First-principles data

formula & space group & system & method & electron affinity (EA) [eV] \\
\hline
scheelite-type lutetium vanadate & I4$_{1}$/a & (101) slab, 9.0 Å thick film & HSE12s & 2.37 \\